Computed values

According to r2SCAN+rVV10, the reaction Mo(CO)6 → Mo(CO)5* + CO at a full inhibitor layer of octylphosphonic acid (bound by OctPO3H2 + OH* → PC8H18O3* + H2O; 4.1 per nm²), less one molecule per cell, on amorphous SiO₂ film surface with an areal OH density of 4.1/nm² (surface cell area 1.45 nm²) (remark: an unconfirmed saddle; one patch of a glass that a learned potential made; the reference layer relaxed to a lower form; the slab has a lower form) has a Bader charge of the reacting O atom at the transition state of -1.49 e, a Bader charge of the reacting Mo atom at the transition state of 1.43 e and a Bader charge of the reacting C atom at the transition state of 1.16 e.